Computed values

r2SCAN+rVV10 predicts that a ferroelectric Pca2_1 Hf0.5Zr0.5O2(001) film sandwiched between W(110) electrodes under short-circuit conditions (8 cation planes thick, ordered alloy, bcc W strained to fit the film, abrupt single-domain model, polarization counted from cubic fluorite, with 1/2 O added and 1/2 H added for each outermost cation at its top interface, polarized away from the top interface, at the interface that the polarization points toward) (remark: not checked against measurements) has an areal density of contacts from the film's Hf to the electrode's W of 15.1 per nm², a shortest length of contacts from the film's Hf to the electrode's W of 2.84 Å and a mean length of contacts from the film's Hf to the electrode's W of 3.30 Å.
r2SCAN+rVV10 predicts that an MFM capacitor at V = 0 (film: Pca21 Hf0.5Zr0.5O2 (001), both electrodes: WN (0001) with N termination) (8 cation planes thick, ordered alloy, NiAs-type WN strained to fit the film, abrupt single-domain model, polarization counted from cubic fluorite, at the interface that the polarization points away from) (remark: not checked against measurements; the electrode is strained by up to 7.2%; the relaxation didn't fully converge; an electrode reconstructed) has an areal density of contacts from the film's Hf to the electrode's W of 7.6 per nm², a shortest length of contacts from the film's Hf to the electrode's W of 3.91 Å and a mean length of contacts from the film's Hf to the electrode's W of 3.92 Å.